DFT results

KTe3O6F (#148) | r2SCAN | O 2p orbital occupancy per atom 5.0 | oxygen 2p band centre (filled states only, valence band top at zero) -2.85 eV | F 2p orbital occupancy per atom 5.7 | fluorine 2p band centre (filled states only, valence band top at zero) -3.66 eV
YSc3Hf (#2) | r2SCAN | Y 4d orbital occupancy per atom 2.3 | occupied Y 4d band center relative to the Fermi level -1.13 eV | Sc 3d orbital occupancy per atom 1.8 | occupied Sc 3d band center relative to the Fermi level -0.88 eV | Hf 5d orbital occupancy per atom 3.1 | occupied Hf 5d band center relative to the Fermi level -0.97 eV
K3Eu(PO4)2 (#11) | r2SCAN | P 3p orbital occupancy per atom 1.1 | phosphorus 3p band centre (filled states only, valence band top at zero) -4.77 eV | O 2p orbital occupancy per atom 5.0 | oxygen 2p band centre (filled states only, valence band top at zero) -2.43 eV
Y4AgTe3 (#65) | r²SCAN+rVV10 | Te 5p orbital occupancy per atom 4.5 | occupied Te 5p band center relative to the Fermi level -4.22 eV
Dy3Os (Pnma) | r2SCAN | Dy 5d orbital occupancy per atom 2.1 | occupied Dy 5d band center relative to the Fermi level -1.83 eV | Os 5d orbital occupancy per atom 7.2 | occupied Os 5d band center relative to the Fermi level -2.17 eV
KZnPO4 (Pna21) | r2SCAN | K 3p orbital occupancy per atom 6.0 | potassium 3p band centre (filled states only, valence band top at zero) -11.18 eV | Zn 3d orbital occupancy per atom 9.9 | zinc 3d band centre (filled states only, valence band top at zero) -3.85 eV | P 3p orbital occupancy per atom 1.1 | phosphorus 3p band centre (filled states only, valence band top at zero) -4.79 eV
K2Sc2P2O (#139) | r2SCAN | O 2p orbital occupancy per atom 5.0 | oxygen 2p band centre (filled states only, valence band top at zero) -4.90 eV
Th2Ru6C5 (P4/mbm) | r2SCAN | Th 6d orbital occupancy per atom 2.4 | occupied Th 6d band center relative to the Fermi level -3.27 eV | Th 5f orbital occupancy per atom 0.7 | occupied Th 5f band center relative to the Fermi level -1.89 eV | Ru 4d orbital occupancy per atom 7.0 | occupied Ru 4d band center relative to the Fermi level -2.49 eV
MnHf(SO4)3 (#161) | r²SCAN+U | O 2p orbital occupancy per atom 4.9 | oxygen 2p band centre (filled states only, valence band top at zero) -4.00 eV
Cu8Ga2Al (#12) | r2SCAN | Al 3p orbital occupancy per atom 2.8 | occupied Al 3p band center relative to the Fermi level -4.13 eV
MgFePd4Ga2 (#123) | r2SCAN | Ga 4p orbital occupancy per atom 2.5 | occupied Ga 4p band center relative to the Fermi level -3.64 eV
Cs3Tl3CaCl8 (#166) | r²SCAN+rVV10 | Cs 5p orbital occupancy per atom 6.0 | cesium 5p band centre (filled states only, valence band top at zero) -6.80 eV | Tl 6s orbital occupancy per atom 1.9 | thallium 6s band centre (filled states only, valence band top at zero) -2.90 eV | Tl 6p orbital occupancy per atom 0.7 | Cl 3p orbital occupancy per atom 5.7